r2SCAN+rVV10 gives Na3SbO (Cm, monoclinic) a shear elastic modulus of 13 GPa and an E of 33 GPa.
r²SCAN gives Pd5AgSn2 (Pbam, orthorhombic) a shear elastic modulus of 46 GPa and an E of 124 GPa.
r2SCAN+rVV10 gives Tl4TiS4 (P-43m, cubic) a shear elastic modulus of 6 GPa and an E of 16 GPa.
r2SCAN+rVV10 predicts that La32RuBi15Sb15Te (Pm-3m, cubic) has a shear elastic modulus of 32 GPa and an E of 81 GPa.
r2SCAN+rVV10 gives Sb2TeSe2 (R3m, rhombohedral) a shear elastic modulus of 21 GPa and an E of 52 GPa.
r2SCAN+rVV10 gives MgIn5 (I4/mcm) a shear elastic modulus of 6 GPa and an E of 16 GPa.
r²SCAN predicts that Ti3Fe4Si (Im-3m, cubic) has a shear elastic modulus of 140 GPa and an E of 349 GPa.
r2SCAN+rVV10 gives SnP2N4 (Cmm2, orthorhombic) a shear elastic modulus of 72 GPa and an E of 167 GPa.